compound	system	functional	remark	result
amorphous SiO2 with 4.1 OH per nm²	reaction O-SiH2(NHtBu)* + H2O → O-SiH2(OH)* + tBuNH2 (co-reactant's ligand exchange; following O-H* + SiH2(NHtBu)2 → O-SiH2(NHtBu)* + tBuNH2; the grafted Si is bonded to one O of the surface), 1.45 nm² cell	r2SCAN+rVV10	one patch of a glass that a learned potential made	new Si-O bond length in the product 1.66 Å; new H-O bond length in the product 0.98 Å
a-Si₃N₄ slab terminated by NH₂ (4.3 nm⁻²) and NH (4.3 nm⁻²)	reaction NH2* + nPrCOOH → C4H7O2* + NH3 (nPrCOOH = butanoic acid), 1.16 nm² supercell	r2SCAN+rVV10	its edge-sharing tetrahedra may be unusually reactive; one patch of a glass that a learned potential made; the slab has a lower form	newly formed Si-O bond length in the product 1.69 Å
amorphous Al2O3 with 7.2 OH per nm²	reaction SiH3(nBu) → SiH2(nBu)* + H* (SiH3(nBu) = butylsilane), 1.11 nm² cell	r2SCAN+rVV10	one patch of a glass that a learned potential made; the product is barely a minimum; the slab has a lower form	newly formed Si-O bond length in the product 1.73 Å; newly formed H-Al bond length in the product 1.58 Å
(2×1)-reconstructed Si(100) surface with each dimer atom capped by a single F	etch step (*Si)2(*SiF)SiF + H2O(g) → (*Si)2SiF(OH) + *SiHF (H2O breaking the Si-Si dimer bond), 1.18 nm² surface cell	r2SCAN+rVV10	-	newly formed Si–O bond distance in the product state 1.63 Å; newly formed Si–H bond distance in the product state 1.47 Å
H-terminated Si₀.₅Ge₀.₅(100)-(2×1) surface with one H per dimer atom	etch step (*Ge)(*GeH)(*Si)SiH + H2O(g) → (*Ge)(*GeH)(*Si)Si(OH) + H2(g) (H2O replacing H), site with one Si atom initially bonded to one H (1.49 Å), one Si (2.36 Å) and two Ge (2.40, 2.45 Å), 1.22 nm² surface cell	r2SCAN+rVV10	one random arrangement of the alloy	d(Si–O) of the new bond in the product 1.66 Å
amorphous InGaZnO4 with 6.9 OH per nm²	reaction O-Si(OEt)3* + H2O → O-Si(OH)(OEt)2* + EtOH (co-reactant's ligand exchange; following O-H* + Si(OEt)4 → O-Si(OEt)3* + EtOH; the grafted Si is bonded to one O of the surface), 1.16 nm² cell	r2SCAN+rVV10	one patch of a glass that a learned potential made	new Si-O bond length in the product 1.63 Å; new H-O bond length in the product 0.97 Å
amorphous HfO2 with 6.7 OH per nm²	reaction O-H* + SiMe2(tBu)(NMe2) → O-SiMe2(tBu)* + HNMe2 (SiMe2(tBu)(NMe2) = (tert-butyl)(dimethylamino)dimethylsilane), 1.19 nm² cell	r2SCAN+rVV10	one patch of a glass that a learned potential made	newly formed Si-O bond length in the product 1.67 Å
amorphous WO₃ with 4.1 OH/nm² (model of the native oxide on W)	reaction SiMe2(NMe2)2 → SiMe2(NMe2)* + NMe2* (SiMe2(NMe2)2 = bis(dimethylamino)dimethylsilane), 1.46 nm² supercell	r2SCAN+rVV10	one patch of a glass that a learned potential made	newly formed Si-O bond length in the product 1.65 Å; newly formed N-W bond length in the product 1.98 Å